Simulation summary

With r²SCAN, we obtain for Pd2ZrTe4 (space group Cmcm, no. 63) a perceptual lightness L* of 80, a CIE a* of 0.00, a yellowness (b*) of 7 and a CIELAB chroma C* of 7.

Calculations on Na2MnRuO6 (space group P21/c, no. 14) with r²SCAN+U yield an occupation n_3d per Mn atom of 4.8, a centroid of the occupied Mn 3d PDOS (EF = 0) of -4.60 eV, an occupation n_4d per Ru atom of 5.5, a centroid of the occupied Ru 4d PDOS (EF = 0) of -5.15 eV, an occupation n_2p per O atom of 4.9 and a centroid of the occupied O 2p PDOS (EF = 0) of -3.22 eV.

With r²SCAN, we obtain for La2C2S (space group C2/c, no. 15) a bare intraband plasma frequency ħω_p of 2.65 eV, a smallest principal value of unscreened ħω_p of 1.44 eV, a lowest plasmon frequency of 12.18 eV, a plasmonic quality factor −ε1/ε2 at 633 nm of 0.68, a solar absorptance αs (opaque) of 54 % and a T_vis of a 10 nm film of 68 %.

Calculations on Ca2PbCdCl8 (space group P2/m) with r²SCAN+rVV10 yield an occupation n_6s per Pb atom of 2.0, a Pb 6s-band center vs. VBM (occupied states) of -5.73 eV, an occupation n_6p per Pb atom of 1.2, an occupation n_4d per Cd atom of 10, a Cd 4d-band center vs. VBM (occupied states) of -7.02 eV and an occupation n_3p per Cl atom of 5.7.

With r²SCAN+rVV10, we obtain for Th4Os2Br3 (space group P-3m1, no. 164) a calculated band gap including spin-orbit coupling of 0.00 eV.

Calculations on Ba2LaPdO6 (space group Fm-3m, no. 225) with r²SCAN yield a volume magnetization μ0M of 0.074 T and a spin polarization at the Fermi level of -99 %.

Calculations on face-centered cubic strontium with r²SCAN yield an E_f of 0.00 eV/atom.

With r²SCAN, we obtain for Sn2O(PO4)2 (space group Pnma, no. 62) an occupation n_5s per Sn atom of 0.6, a Sn 5s-band center vs. VBM (occupied states) of -7.70 eV, an occupation n_5p per Sn atom of 0.9, a Sn 5p-band center vs. VBM (occupied states) of -5.14 eV, an occupation n_3p per P atom of 1.0 and a P 3p-band center vs. VBM (occupied states) of -5.08 eV.